Simulation summary

DFT-r2SCAN run on ScOBr, neutral O vacancy in a sheet, 24-atom cell finished: electron affinity χ = 4.00 eV
DFT-PBEsol run on V8Sn, (101) film, about 12 Å thick ({310} on the underlying cubic axes) finished: cell length a = 9.070 angstrom, lattice constant b = 9.565 angstrom, average nearest-neighbor distance = 2.432 angstrom, vertical distance between the top and bottom atoms = 9.961 angstrom